DFT results

[SG4] tetragonal In2GeTe in I-42d, no. 122: Voigt–Reuss–Hill shear modulus = 18.41 GPa, Young's modulus (Voigt–Reuss–Hill average) = 48.26 GPa, elastic constant C11 = 57.66 GPa, elastic constant C12 = 35.24 GPa, elastic constant C13 = 34.06 GPa, elastic constant C33 = 60.53 GPa
[MACE-MPA-0+D3(BJ) (machine-learned potential)] rhombohedral Ba3Lu4O9 in R32, no. 155: Voigt–Reuss–Hill shear modulus = 57.24 GPa, Young's modulus (Voigt–Reuss–Hill average) = 147.1 GPa, elastic constant C11 = 204.1 GPa, elastic constant C12 = 83.45 GPa, elastic constant C13 = 56.92 GPa, elastic constant C33 = 224.0 GPa
[MACE-MPA-0+D3(BJ) (machine-learned potential)] monoclinic ordered Cd0.75Zn0.25S0.75Te0.25 in Pm, no. 6: Voigt–Reuss–Hill shear modulus = 15.21 GPa, Young's modulus (Voigt–Reuss–Hill average) = 41.75 GPa, Poisson's ratio from the Hill-averaged bulk and shear moduli = 0.372, v_L (polycrystal) = 3.858 km s⁻¹, S-wave velocity of the polycrystalline material = 1.741 km s⁻¹, Debye temperature (elastic) = 197.6 K
[PET-OMAD-S (machine-learned potential)] orthorhombic TiNbGe4 in F222, no. 22: Voigt–Reuss–Hill shear modulus = 94.52 GPa, Young's modulus (Voigt–Reuss–Hill average) = 228.6 GPa, Poisson's ratio from the Hill-averaged bulk and shear moduli = 0.209, v_L (polycrystal) = 5.812 km s⁻¹, S-wave velocity of the polycrystalline material = 3.525 km s⁻¹, Debye temperature (elastic) = 463.2 K
[PET-OMat-S (machine-learned potential)] trigonal BaLaCu2As2 in P-3m1, no. 164: Voigt–Reuss–Hill shear modulus = 38.25 GPa, Young's modulus (Voigt–Reuss–Hill average) = 95.50 GPa, elastic constant C11 = 125.4 GPa, elastic constant C12 = 38.29 GPa, elastic constant C13 = 37.18 GPa, elastic constant C33 = 97.51 GPa
[EAM (force field)] Ni4CuAgAl2 in Cmmm (remark: doubtful: it relaxed to a cell whose proportions differ from the given one's by over 8%): Voigt–Reuss–Hill shear modulus = 26.37 GPa, Young's modulus (Voigt–Reuss–Hill average) = 72.37 GPa, highest phonon frequency at q = 0 for the cell used in the calculation = 311.9 cm⁻¹, Poisson's ratio from the Hill-averaged bulk and shear moduli = 0.372, v_L (polycrystal) = 4.301 km s⁻¹, S-wave velocity of the polycrystalline material = 1.941 km s⁻¹
[PET-OMAD-S (machine-learned potential)] tetragonal RbGaTe2 in I4/mcm, no. 140: Voigt–Reuss–Hill shear modulus = 13.22 GPa, Young's modulus (Voigt–Reuss–Hill average) = 32.45 GPa, elastic constant C11 = 34.32 GPa, elastic constant C12 = 11.70 GPa, elastic constant C13 = 8.71 GPa, elastic constant C33 = 53.57 GPa
[PET-MAD-S 1.6 (machine-learned potential)] orthorhombic Ag2GeSeTe2 in Cmc2_1, no. 36: Voigt–Reuss–Hill shear modulus = 10.06 GPa, Young's modulus (Voigt–Reuss–Hill average) = 27.99 GPa, Poisson's ratio from the Hill-averaged bulk and shear moduli = 0.392, v_L (polycrystal) = 3.107 km s⁻¹, S-wave velocity of the polycrystalline material = 1.311 km s⁻¹, Debye temperature (elastic) = 142.9 K